First-principles data

ordered Zn0.5Cd0.25Hg0.25As2 (C222, no. 21)
functional: DFT (r2SCAN)
energy of mixing ΔE_mix (reference states: ZnCdAs4 and ZnHgAs4, both in space group F222): 0.258 meV atom⁻¹